At the r²SCAN level, a Zn atom (neighbours O at 1.97, 2.02, 2.04 and 2.11 Å; nearest metal In at 3.12 Å) in amorphous In-Zn-O with In:Zn = 5:1 (undefected host, quenched structure no. 5) (remark: not checked against measurements; a learned potential made the glass) shows an initial-state Zn 1s binding-energy shift (relative to its element's mean in the defect-free film) of 0.44 eV.
According to HSE06 on r2SCAN geometries, a Ga atom (bonded to 4 O; 2.45 Å from the defect) at interstitial H (charge -1; as a hydroxyl; nearest metals Zn at 2.4 Å, Ga at 2.4 Å, Zn at 2.5 Å, Zn at 2.7 Å and Zn at 2.7 Å) in amorphous Ga-Zn-O with Ga:Zn = 1:5 (remark: such values missed their lab check; a learned potential made the glass; metals trap two of the electrons, and in HSE06 such forms are almost never as stable as charge +1; includes a lasting rearrangement of the glass) has a quadrupole coupling C_Q of ⁷¹Ga of -21.0 MHz.
According to HSE06, La on Hf's site next to interstitial H in HfSiO4 (I41/amd) (charge +1, spin 1/2, about C1 symmetry, nucleus: Si with 4 O at 1.60 to 1.65 Å, 1.65 Å from the atom with the most spin) (remark: the defect's images may have set the spin's place; the isotropic part lacks core polarization) has a principal ²⁹Si hyperfine value (smallest in size) of 22.5 MHz, a principal ²⁹Si hyperfine value (middle in size) of 25.0 MHz and a principal ²⁹Si hyperfine value (largest in size) of 25.7 MHz.
At the rev-vdW-DF2//r2SCAN+rVV10 level, the ligand transfer Cl* + SiI(CH3)3 → I* + SiCl(CH3)3, which hands I to a top Hf atom (originally bonded to 4 O and 3 Cl) on surface-chlorinated monoclinic HfO$_{2}$($\bar{1}$11) (Cl coverage: 9.2 atoms/nm²) (surface unit cell of 1.31 nm²) (remark: not checked against measurements; includes the strain of a crowded layer) shows an adsorption energy before reaction (negative if bound) of -0.38 eV.
According to r²SCAN, an O atom (bonded to 3 In; 3.66 Å from the defect) at an O vacancy (charge +2; the missing O was bonded to 4 In; nearest metals In at 2.3 Å, In at 2.5 Å, In at 2.6 Å, In at 2.9 Å and In at 3.2 Å) in amorphous 3:2:1 indium-gallium-zinc oxide (remark: not checked against measurements; a learned potential made the glass; without the cell's charged background, about 0.2 eV higher per unit of positive charge; with the core hole its sign may differ) has an initial-state O 1s binding-energy shift (relative to its element's mean in the defect-free film) of 0.36 eV and an initial-state O 1s binding-energy shift (relative to the same atom without the defect) of 0.33 eV.
At the HSE06 on r2SCAN geometries level, a Zn atom (bonded to 4 O at 1.92 to 2.02 Å) in amorphous In-Zn oxide (In:Zn = 1:2) (defect-free, quenched sample 7) (remark: such values missed their lab check; a learned potential made the glass) shows a quadrupole coupling C_Q of ⁶⁷Zn of -14.7 MHz.
At the ωB97M-V/C-PCM//B3LYP-D4 level, aqueous Si-Si bond oxidation by H$_{2}$O$_{2}$ with added HCl in the SiH(SiH$_{3}$)F-SiH$_{3}$ cluster used to model silicon (multi-step oxidation pathway, 3 extra explicit waters, 1 mol L⁻¹ pre-associated etchant) (remark: this method missed its lab check) shows a Gibbs energy of the reactant complex relative to the separated reactants (25 °C) of 16.4 kJ/mol, a Gibbs energy of the intermediate relative to the separated reactants (adduct, 25 °C) of 75.2 kJ/mol, a Gibbs energy of the second transition state relative to the separated reactants (2 Si-O bonds form, Si-Si breaks, O-O breaks and H transfer, 25 °C) of 108.7 kJ/mol and a Gibbs energy of the product complex relative to the separated reactants (25 °C) of -516.5 kJ/mol.
At the r²SCAN level, an In atom (bonded to 5 O; 3.91 Å from the defect) at an O vacancy holding one H (charge +1; as H on metal; the missing O was bonded to 1 In and 2 Ga; nearest metals Ga at 1.7 Å, In at 2.0 Å, Ga at 2.6 Å, Ga at 3.3 Å and In at 3.4 Å) in amorphous In-Ga-O with In:Ga = 1:2 (remark: not checked against measurements; a learned potential made the glass; without the cell's charged background, about 0.2 eV higher per unit of positive charge; with the core hole its sign may differ) shows an initial-state In 1s binding-energy shift (relative to its element's mean in the defect-free film) of -0.02 eV and an initial-state In 1s binding-energy shift (relative to the same atom without the defect) of 0.11 eV.